DFT results

As2PdRhSr (space group I-4m2) | DFT-r2SCAN | interband part of Im ε(ω) at a photon energy of 3 eV 8.4 | interband part of Im ε(ω) at a photon energy of 5 eV 6.1